Computed values

The etch step Br2(g) → Br (on 1 As) + Br (on 1 In) (Br2 breaking its Br-Br bond) on clean InAs(110) surface (1.57 nm² cell) was studied in transition-state theory on r2SCAN+rVV10 (remark: not checked against measurements; a barrierless path may exist; the saddle may be that of another motion), where its log10(k/s⁻¹) for barrier crossing from the adsorbed state at 25 °C equals 11.4, its log10(k/s⁻¹) for barrier crossing from the adsorbed state at 250 °C equals 11.8 and its log10(k/s⁻¹) for barrier crossing from the adsorbed state at 600 °C equals 12.1.